{"compound": "α-trisilicon tetranitride", "system": "neutral N-site vacancy (V_N) (site 2 of 4), 28-atom cell", "method": "TPSS", "total magnetization of the cell [Bohr magnetons]": 1, "largest local magnetic moment (spin contribution) [Bohr magnetons]": 0.054}
{"compound": "tin(IV) nitride", "space_group": "I4₁/amd, #141", "system": "In incorporated on the Sn sublattice (In_Sn) (6-fold site), 1 in 12", "method": "r2SCAN meta-GGA", "total magnetization of the cell [Bohr magnetons]": 0.998, "largest local magnetic moment (spin contribution) [Bohr magnetons]": 0.105}
{"compound": "SnSiO4", "space_group": "P21", "system": "Cl substituting for O (site 3 of 8), 1 in 16", "method": "mBJ", "remark": "doubtful", "total magnetization of the cell [Bohr magnetons]": 1}
{"compound": "Ge₂SiN₄", "space_group": "I4̄2d, #122", "system": "In incorporated on the Si sublattice (In_Si), 1 in 4", "method": "DFT-LDA", "total magnetization of the cell [Bohr magnetons]": 1, "largest local magnetic moment (spin contribution) [Bohr magnetons]": 0.126}
{"compound": "cubic barium tin oxide", "system": "neutral Ba-site vacancy (V_Ba), 35-atom cell", "method": "PBE+D3(BJ)", "total magnetization of the cell [Bohr magnetons]": 1.986, "largest local magnetic moment (spin contribution) [Bohr magnetons]": 0.104}
{"compound": "magnesium metavanadate", "space_group": "C2/m, #12", "system": "neutral Mg-on-vanadium antisite defect (Mg_V), 27-atom cell", "method": "DFT (PBEsol)", "total magnetization of the cell [Bohr magnetons]": 1, "largest local magnetic moment (spin contribution) [Bohr magnetons]": 1.211}
{"compound": "rubidium fluoroborate", "space_group": "Cmcm, #63", "system": "neutral Rb-site vacancy (V_Rb), 36-atom cell", "method": "r2SCAN meta-GGA", "total magnetization of the cell [Bohr magnetons]": 1, "largest local magnetic moment (spin contribution) [Bohr magnetons]": 0.094}
{"compound": "TiSiC₂", "space_group": "Cm, #8", "system": "As incorporated on the C sublattice (As_C) (site 8 of 8), 1 in 24", "method": "DFT-LDA", "remark": "doubtful: the moment doesn't fit the electron count, so bands are partly filled on this k-mesh", "total magnetization of the cell [Bohr magnetons]": 0.900, "largest local magnetic moment (spin contribution) [Bohr magnetons]": 0.175}
{"compound": "GaN", "space_group": "I-4m2", "system": "C substituting for N, under -2.4% of biaxial strain in the (001) plane, 1 in 16", "method": "PBE+D3", "remark": "doubtful: the moment doesn't fit the electron count, so bands are partly filled on this k-mesh", "total magnetization of the cell [Bohr magnetons]": 0.508, "largest local magnetic moment (spin contribution) [Bohr magnetons]": 0.170}
{"compound": "InGa₃S₄", "space_group": "P3m1, #156", "system": "Cl incorporated on the S sublattice (Cl_S) (site 1 of 4), 2.78% Cl", "method": "r2SCAN+D3(BJ)", "remark": "doubtful: the moment doesn't fit the electron count, so bands are partly filled on this k-mesh", "total magnetization of the cell [Bohr magnetons]": 0.745, "largest local magnetic moment (spin contribution) [Bohr magnetons]": 0.018}
{"compound": "Al₄SbAs₃", "space_group": "P4̄3m, #215", "system": "neutral Sb-site vacancy (V_Sb), 32-atom cell", "method": "DFT (PBEsol)", "remark": "doubtful: the moment doesn't fit the electron count, so bands are partly filled on this k-mesh", "total magnetization of the cell [Bohr magnetons]": 0.869, "largest local magnetic moment (spin contribution) [Bohr magnetons]": 0.041}
{"compound": "hexagonal germanium oxide", "system": "In incorporated on the Ge sublattice (In_Ge), 1 in 9", "method": "DFT-LDA", "total magnetization of the cell [Bohr magnetons]": 1, "largest local magnetic moment (spin contribution) [Bohr magnetons]": 0.258}
{"compound": "Al₂BAs₃", "space_group": "P3m1, #156", "system": "neutral Al-site vacancy (V_Al) (site 1 of 2), 24-atom cell", "method": "r2SCAN meta-GGA", "remark": "doubtful", "total magnetization of the cell [Bohr magnetons]": 0.214, "largest local magnetic moment (spin contribution) [Bohr magnetons]": 0.021}
{"compound": "Ge₃Si₃N₈", "space_group": "R3, #146", "system": "C incorporated on the N sublattice (C_N) (next to 3 Si), 1 in 16", "method": "AM05", "total magnetization of the cell [Bohr magnetons]": 1, "largest local magnetic moment (spin contribution) [Bohr magnetons]": 0.328}
{"compound": "CdSbS2Br", "space_group": "C2/m", "system": "Se substituting for Br, 25% Se", "method": "AM05", "total magnetization of the cell [Bohr magnetons]": 1, "largest local magnetic moment (spin contribution) [Bohr magnetons]": 0.742}
{"compound": "WO3", "space_group": "Pm-3m", "system": "neutral O interstitial, 32-atom cell", "method": "DFT-LDA", "remark": "doubtful: the moment doesn't fit the electron count, so bands are partly filled on this k-mesh", "total magnetization of the cell [Bohr magnetons]": 2.22, "largest local magnetic moment (spin contribution) [Bohr magnetons]": 1.134}